{"compound": "K₄(H₆TeO₆)(P₄O₁₂)·2H₂O", "space_group": "C2/c", "method": "r2SCAN meta-GGA", "Te 5s electron count per atom (filled states)": 0.8, "tellurium 5s band centre (filled states only, valence band top at zero) [eV]": -10.02, "Te 5p electron count per atom (filled states)": 1.4, "tellurium 5p band centre (filled states only, valence band top at zero) [eV]": -5.70, "O 2p electron count per atom (filled states)": 5.0, "oxygen 2p band centre (filled states only, valence band top at zero) [eV]": -2.54}
{"compound": "Sr₂Ag₅Zn₂", "space_group": "P4/mmm", "method": "r2SCAN meta-GGA", "Ag 4d electron count per atom (filled states)": 9.9, "band center ε_4d − EF of occupied Ag states [eV]": -5.05, "Zn 3d electron count per atom (filled states)": 10, "band center ε_3d − EF of occupied Zn states [eV]": -7.50}
{"compound": "LaMg₃Ga₂", "space_group": "Immm", "method": "r2SCAN meta-GGA", "La 5d electron count per atom (filled states)": 2.5, "band center ε_5d − EF of occupied La states [eV]": -2.04, "La 4f electron count per atom (filled states)": 0.1, "band center ε_4f − EF of occupied La states [eV]": -1.33, "Ga 4s electron count per atom (filled states)": 1.4, "band center ε_4s − EF of occupied Ga states [eV]": -6.45}
{"compound": "Nb₆MnAl₂", "space_group": "P6̄2m", "method": "r2SCAN meta-GGA", "Nb 4d electron count per atom (filled states)": 4.2, "band center ε_4d − EF of occupied Nb states [eV]": -1.86, "Mn 3d electron count per atom (filled states)": 5.8, "band center ε_3d − EF of occupied Mn states [eV]": -2.03, "Al 3p electron count per atom (filled states)": 2.2, "band center ε_3p − EF of occupied Al states [eV]": -2.37}
{"compound": "C₁₈H₃₄B₂FeN₂", "space_group": "P1̄", "method": "r2SCAN+rVV10", "N 2p electron count per atom (filled states)": 3.0, "nitrogen 2p band centre (filled states only, valence band top at zero) [eV]": -6.94, "H 1s electron count per atom (filled states)": 0.7, "hydrogen 1s band centre (filled states only, valence band top at zero) [eV]": -6.25, "Fe 3d electron count per atom (filled states)": 6.7, "iron 3d band centre (filled states only, valence band top at zero) [eV]": -0.59}
{"compound": "MoCoRu₂", "space_group": "P4/mmm", "method": "r2SCAN meta-GGA", "Mo 4d electron count per atom (filled states)": 5.1, "band center ε_4d − EF of occupied Mo states [eV]": -3.36, "Co 3d electron count per atom (filled states)": 7.7, "band center ε_3d − EF of occupied Co states [eV]": -2.30, "Ru 4d electron count per atom (filled states)": 7.2, "band center ε_4d − EF of occupied Ru states [eV]": -3.12}
{"compound": "BaPt₄In₄", "space_group": "P4₂/nmc", "method": "r2SCAN meta-GGA", "In 5p electron count per atom (filled states)": 2.0, "band center ε_5p − EF of occupied In states [eV]": -3.48}
{"compound": "La2Pd6Al", "space_group": "R-3m", "method": "r2SCAN meta-GGA", "Al 3p electron count per atom (filled states)": 2.1, "band center ε_3p − EF of occupied Al states [eV]": -3.06}
{"compound": "Ca₂EuV₂O₈", "space_group": "R3̄m", "method": "r2SCAN meta-GGA", "O 2p electron count per atom (filled states)": 4.9, "oxygen 2p band centre (filled states only, valence band top at zero) [eV]": -5.55}
{"compound": "Mg₂Al", "space_group": "C2/m", "method": "r2SCAN meta-GGA", "Al 3p electron count per atom (filled states)": 2.8, "band center ε_3p − EF of occupied Al states [eV]": -3.26}
{"compound": "Ti₃Rh₃Ga₂", "space_group": "R3m", "method": "r2SCAN meta-GGA", "Ti 3d electron count per atom (filled states)": 2.9, "band center ε_3d − EF of occupied Ti states [eV]": -2.34, "Rh 4d electron count per atom (filled states)": 8.3, "band center ε_4d − EF of occupied Rh states [eV]": -3.47, "Ga 4s electron count per atom (filled states)": 1.2, "band center ε_4s − EF of occupied Ga states [eV]": -7.74}
{"compound": "LaSc₄Al₅", "space_group": "P4/mmm", "method": "r2SCAN meta-GGA", "Al 3p electron count per atom (filled states)": 2.3, "band center ε_3p − EF of occupied Al states [eV]": -2.50}
{"compound": "CaLaFeVO₆", "space_group": "P1", "method": "r2SCAN+U", "La 5d electron count per atom (filled states)": 1.2, "lanthanum 5d band centre (filled states only, valence band top at zero) [eV]": -4.01, "La 4f electron count per atom (filled states)": 0.2, "lanthanum 4f band centre (filled states only, valence band top at zero) [eV]": -3.01, "Fe 3d electron count per atom (filled states)": 5.6, "iron 3d band centre (filled states only, valence band top at zero) [eV]": -6.46}
{"compound": "Sc2IrPt3Ge4", "space_group": "P-4m2", "method": "r2SCAN meta-GGA", "Ge 4s electron count per atom (filled states)": 1.4, "band center ε_4s − EF of occupied Ge states [eV]": -9.53, "Ge 4p electron count per atom (filled states)": 2.9, "band center ε_4p − EF of occupied Ge states [eV]": -4.35}
{"compound": "SrBi4S7", "space_group": "Cm", "method": "r2SCAN+rVV10", "Bi 6s electron count per atom (filled states)": 2.0, "bismuth 6s band centre (filled states only, valence band top at zero) [eV]": -10.04, "Bi 6p electron count per atom (filled states)": 2.2, "S 3p electron count per atom (filled states)": 4.8, "sulfur 3p band centre (filled states only, valence band top at zero) [eV]": -2.18}
{"compound": "Ti₃Pd₂In₂", "space_group": "R3̄m", "method": "r2SCAN meta-GGA", "Ti 3d electron count per atom (filled states)": 2.8, "band center ε_3d − EF of occupied Ti states [eV]": -1.82, "Pd 4d electron count per atom (filled states)": 9.3, "band center ε_4d − EF of occupied Pd states [eV]": -3.78, "In 5s electron count per atom (filled states)": 1.2, "band center ε_5s − EF of occupied In states [eV]": -6.56}
{"compound": "CoSb(PO₄)₂", "space_group": "P1̄", "method": "r2SCAN+U", "P 3p electron count per atom (filled states)": 1.1, "phosphorus 3p band centre (filled states only, valence band top at zero) [eV]": -6.07, "O 2p electron count per atom (filled states)": 5.0, "oxygen 2p band centre (filled states only, valence band top at zero) [eV]": -3.93}
{"compound": "Pt₃Ag₂", "space_group": "I4/mmm", "method": "r2SCAN meta-GGA", "Pt 5d electron count per atom (filled states)": 9.0, "band center ε_5d − EF of occupied Pt states [eV]": -3.11, "Ag 4d electron count per atom (filled states)": 9.8, "band center ε_4d − EF of occupied Ag states [eV]": -4.56}
{"compound": "Pb₃SnBr₆Cl₂", "space_group": "C2/m", "method": "r2SCAN+rVV10", "Br 4p electron count per atom (filled states)": 5.4, "bromine 4p band centre (filled states only, valence band top at zero) [eV]": -2.27, "Cl 3p electron count per atom (filled states)": 5.5, "chlorine 3p band centre (filled states only, valence band top at zero) [eV]": -2.69}
{"compound": "Hf₈In₂C₃N₃", "space_group": "P3̄m1", "method": "r2SCAN meta-GGA", "C 2p electron count per atom (filled states)": 3.3, "band center ε_2p − EF of occupied C states [eV]": -3.46, "N 2p electron count per atom (filled states)": 4.1, "band center ε_2p − EF of occupied N states [eV]": -5.94}
{"compound": "AuTeCl₈", "space_group": "P1̄", "method": "r2SCAN+rVV10", "Au 5d electron count per atom (filled states)": 9.0, "gold 5d band centre (filled states only, valence band top at zero) [eV]": -3.84, "Te 5s electron count per atom (filled states)": 1.9, "tellurium 5s band centre (filled states only, valence band top at zero) [eV]": -10.88, "Te 5p electron count per atom (filled states)": 2.6, "Cl 3p electron count per atom (filled states)": 5.3}
{"compound": "NaBa₃PaO₆", "space_group": "R3̄c", "method": "r2SCAN meta-GGA", "Ba 5p electron count per atom (filled states)": 5.9, "barium 5p band centre (filled states only, valence band top at zero) [eV]": -10.70, "Pa 6d electron count per atom (filled states)": 1.8, "protactinium 6d band centre (filled states only, valence band top at zero) [eV]": -2.32, "Pa 5f electron count per atom (filled states)": 1.6, "protactinium 5f band centre (filled states only, valence band top at zero) [eV]": -1.15}
{"compound": "YNiPdGe₂", "space_group": "I4̄m2", "method": "r2SCAN meta-GGA", "Ge 4s electron count per atom (filled states)": 1.4, "band center ε_4s − EF of occupied Ge states [eV]": -9.40, "Ge 4p electron count per atom (filled states)": 3.0, "band center ε_4p − EF of occupied Ge states [eV]": -3.59}
{"compound": "MgMn3Pt12", "space_group": "P4/mmm", "method": "r2SCAN meta-GGA", "Mn 3d electron count per atom (filled states)": 5.5, "band center ε_3d − EF of occupied Mn states [eV]": -2.85, "Pt 5d electron count per atom (filled states)": 9.0, "band center ε_5d − EF of occupied Pt states [eV]": -3.44}